First-principles data

When Ni/Si-terminated NiSi(111) with one Ni atom 0.3 Å below the surface replaced by Al (lattice constants ordered b < a < c) is calculated with BEEF-vdW on rescaled rev-vdW-DF2 geometries (remark: the same calculation in rev-vdW-DF2 missed its lab check on pure metals), the energy to replace one nickel atom with aluminum, using solid aluminum and ferromagnetic solid nickel as reservoirs is 0.76 eV and the energy of segregation from the corresponding site 4.0 Å deep to this site (negative if favorable) is -1.02 eV.
We ran DD-RSH-CAM on Ge at the Ti position in anatase (titanium dioxide) (remark: the carriers may be the host's own; a charge may not be stable) and found that its ε(2+/1+) − Ev is 1.17 eV and its Ec − ε(2+/1+) is 3.49 eV.
When Co–CH2CHCH2 bond cleavage in adsorbed Co(CH2CHCH2), giving Co* + CH2CHCH2*, on Co/Si-terminated CoSi(100) is calculated with RPBE//rev-vdW-DF2 (remark: DFT didn't follow the whole path), the energy barrier for the surface reaction from the adsorbed initial state is 1.06 eV.
We ran LAK on r2SCAN geometries on a Zn atom (neighbours O at 1.90, 1.94, 2.03 and 2.04 Å; nearest metal In at 2.87 Å; 4.36 Å from the defect) at an O vacancy holding two H (charge +1; as two H on metals; the missing O was bonded to 2 In and 1 Ga; nearest metals Ga at 1.7 Å, In at 2.0 Å, In at 2.4 Å, Ga at 3.3 Å and Zn at 3.9 Å) in reduced-density amorphous InGaZnO4 (ρ = 4.75 g cm⁻³) (remark: a learned potential made the glass; the structure isn't a minimum in HSE06; this form is never the stable one in HSE06) and found that its s-projected atomic spin population (PAW sphere) is 0.003 electrons, its p-orbital spin population in the atom's PAW sphere is 0.004 electrons and its d spin density integrated over the atom's PAW sphere is 0.002 electrons.
We ran HSE06 + transition-state theory with r2SCAN prefactors on interstitial H in amorphous In-Ga-Zn-O with an In:Ga:Zn atomic ratio of 3:1:2 (site mean) (remark: a learned potential made the glass; not checked against measurements; in r2SCAN it would probably ionise first at some sites) and found that its log10 hopping rate [s⁻¹], easiest (lowest-Ea) H hop among metals, charge -1, 100 °C is 2.0, its log10 hopping rate [s⁻¹], easiest (lowest-Ea) H hop among metals, charge -1, 250 °C is 5.2 and its log10 hopping rate [s⁻¹], easiest (lowest-Ea) H hop among metals, charge -1, 400 °C is 7.0.
We ran HSE06 + transition-state theory with a kT/h prefactor on a regular Si-Si bond near the interface of SiO2 on Si(001) (0.2 Å into the amorphous SiO2 from interface 2, total charge 0, reaction: Si-Si + H2 → Si-H + H-Si) (remark: one path at one site in one model; a route with other bond changes is lower; not checked against measurements) and found that its log₁₀ of the forward reaction rate (s⁻¹) including zero-point energy at 125 °C is -18.2, its log₁₀ of the forward reaction rate (s⁻¹) including zero-point energy at 400 °C is -5.3, its log10 kr (s⁻¹, ZPE-corrected, T = 125 °C) is -13.3 and its log10 kr (s⁻¹, ZPE-corrected, T = 400 °C) is -2.3.
We ran RPBE on rescaled r2SCAN geometries on a free-standing 0.67 nm thick (110) film of cubic Mo (molybdenum) in Im-3m ([1-1-1] transport, 3 ML slab, 300 K) (remark: not checked against measurements) and found that its width-normalised ballistic conductance for a chemical potential shift of -0.2 eV is 14.9 G₀/nm, its width-normalised ballistic conductance for a chemical potential shift of -0.1 eV is 14.0 G₀/nm, its width-normalised ballistic conductance for a chemical potential shift of +0.1 eV is 14.2 G₀/nm and its width-normalised ballistic conductance for a chemical potential shift of +0.2 eV is 14.3 G₀/nm.
When Re2N in P63/mmc (r2SCAN structure) is calculated with PBEsol + Boltzmann transport with a constant mean free path (remark: the same calculation in r2SCAN missed its lab check), the ordinary low-field Hall coefficient RH for B ∥ a at 295 K (negative for electrons) is -0.049 ×10⁻¹⁰ m³/C, the low-field ordinary Hall coefficient RH at 295 K for B ∥ c is -2.03 ×10⁻¹⁰ m³/C and the direction-averaged initial slope dρ_H/dB of the ordinary Hall resistivity at 295 K (negative if electron-like) is -0.710 ×10⁻¹⁰ m³/C.
When a near-interface dangling-bond defect on a Si atom bonded to three O atoms, in SiO2 on the polar (0001)/(000-1) surfaces of 4H-SiC (4.6 Å into the amorphous SiO2 from interface 1, the Si face, (0001), of 4H-SiC against SiO2, total charge 0, reaction: Si-H + HF → Si-F + H2) is calculated with HSE06 + transition-state theory with a kT/h prefactor (remark: one path at one site in one model; not checked against measurements), the log₁₀ of the forward reaction rate (s⁻¹) including zero-point energy at 125 °C is -6.8, the log₁₀ of the forward reaction rate (s⁻¹) including zero-point energy at 400 °C is 1.5, the log10 kr (s⁻¹, ZPE-corrected, T = 125 °C) is -21.7 and the log10 kr (s⁻¹, ZPE-corrected, T = 400 °C) is -7.3.
We ran HISS on a single N-for-O substitution in an amorphous oxide with cation composition In:Ga:Zn = 4:1:1 (fourfold-coordinated O site, originally 1.98 Å from Ga, 2.05 Å from Zn, 2.11 and 2.21 Å from two In, Fermi level at the bottom of the conduction band, ½N2 and ½O2 as references) (remark: a learned potential made the glass; not checked against measurements, and a related check on crystals missed; one site in one model; may include the glass's own relaxation; includes a lasting rearrangement of the glass) and found that its energy required to form the defect in charge state +1 is 5.61 eV.
When the aqueous half-reaction [MoCl3(OH)(H2O)2] + e⁻ ⇌ [MoCl3(OH)(H2O)2]⁻ is calculated with PBE0-D3(BJ)/SMD//B3LYP-D4 with no outer waters and a literature proton hydration energy (remark: the same calculation in ωB97M-V/SMD missed its lab check; the method's mean absolute error on like measurements is 0.38 V), the E° vs SHE is -0.02 V.
We ran r2SCAN on r2SCAN+rVV10 geometries on an F atom (bonded to Mo; one of 3 alike) of intact adsorbed MoF6 on Ru(0001), with a quarter layer of O in hcp hollows (2×2) (coverage 0.99 per nm²) (remark: partly dissociated, with a bond stretched by over 18%) and found that its Q_Bader of F (ground state) is -0.55 e, its Q_Bader of F (final state, incl. core-hole charge) is 0.03 e, its ΔN_Bader of the adsorbate (core-hole state minus ground state, overestimates charge transfer) is 0.81 and its max–min spread in initial-state F 1s chemical shifts among like atoms is 0.38 eV.